Simulation summary

| Crystal | Space group | Case | Method | Remark | Result |
|---|---|---|---|---|---|
| Ag$_2$ZnHgAs$_2$S$_6$ | P1, triclinic | - | r²SCAN+D3(BJ) | doubtful | hole conductivity effective mass (directional harmonic mean) 1.270 m₀ |
| InGa3Al2As6 | C2 | - | LDA | - | hole conductivity effective mass (directional harmonic mean) 0.060 m₀ |
| rock-salt potassium bromide | - | at 1 GPa | PBEsol+D3(BJ) | - | hole conductivity effective mass (directional harmonic mean) 1.180 m₀ |
| SrBiO$_2$I | Cmcm, orthorhombic | -0.5% uniaxial strain parallel to [100] | PBEsol+D3 | - | hole conductivity effective mass (directional harmonic mean) 1.727 m₀; strain energy per atom 0.171 meV/atom; longitudinal stress in uniaxial tension (+) or compression (−) -0.500 GPa |
| Sr$_2$CaF$_6$ | Immm, orthorhombic | at 15 GPa | r2SCAN | doubtful | hole conductivity effective mass (directional harmonic mean) 2.427 m₀ |
| CsPbBrCl$_2$ perovskite | P4/mmm, tetragonal | (100) in-plane biaxial strain of -1% | LDA | - | hole conductivity effective mass (directional harmonic mean) 0.117 m₀; strain energy per atom 1.860 meV/atom; mean in-plane stress (negative in compression) -0.799 GPa |
| Ga$_3$P$_2$N | Cmc2$_1$, orthorhombic | +2.4% uniaxial strain parallel to [001] | GLLB-SC | - | hole conductivity effective mass (directional harmonic mean) 0.370 m₀ |
| Pt$_3$CdO$_6$ | Cmmm, orthorhombic | in the unit cell of Pt$_3$ZnO$_6$ | PBEsol | doubtful | hole conductivity effective mass (directional harmonic mean) 0.798 m₀ |
| Ga$_2$Al$_2$SbAs$_3$ | Fmm2, orthorhombic | +5.4% [001]/[010] shear strain | PBEsol | - | hole conductivity effective mass (directional harmonic mean) 0.121 m₀; strain energy per atom 10.51 meV/atom; τ$_{shear}$ 2.557 GPa |
| PbSrTi$_2$O$_6$ | Fm$\bar{3}$m, cubic | - | PBE | doubtful | hole conductivity effective mass (directional harmonic mean) 1.040 m₀ |
| Ge2SbNbO6 | Amm2 | - | PBE | - | hole conductivity effective mass (directional harmonic mean) 0.686 m₀ |
| Sn$_2$PbSiO$_8$ | P2, monoclinic | - | PBEsol | doubtful | hole conductivity effective mass (directional harmonic mean) 2.418 m₀ |